DFT results

1. K2UI2Cl4 in C2/m: HSE calculated band gap 2.8 eV
2. C2TaV3 in Imma: r²SCAN calculated band gap 0.0 eV
3. ZrTi2N4 in Cmcm: HSE calculated band gap 0.0 eV
4. BiK4La3S8 in R-3m: HSE calculated band gap 3.4 eV
5. B2Co5Nd2 in Cmcm: r²SCAN (remark: 4f levels left out) calculated band gap 0.0 eV
6. Cs2Te in Pnma: HSE calculated band gap 2.6 eV; vs observed: band gap 3.3 eV
7. FrCaH3 in Pm-3m: HSE calculated band gap 4.0 eV
8. K2Cr2NpS6 in C2/m: HSE calculated band gap 2.4 eV
9. 1T-CNb2S2: HSE calculated band gap 0.0 eV; vs observed: CNb2S2 (MXene): band gap 0 eV (a metal, no gap)
10. Cl5CoHgK in C2/c: HSE calculated band gap 3.1 eV
11. Cu6NbS8Ta in P-4m2: HSE calculated band gap 2.7 eV
12. Bi2CaCdCs2 in P-4m2: HSE calculated band gap 0.8 eV
13. Au4Ba5Mg4 in I4/m: r²SCAN calculated band gap 0.0 eV
14. CrO12Sc6 in R-3: HSE calculated band gap 1.9 eV
15. Fe4GaY in F-43m: r²SCAN calculated band gap 0.0 eV
16. I4NbOTl in C2: HSE calculated band gap 1.0 eV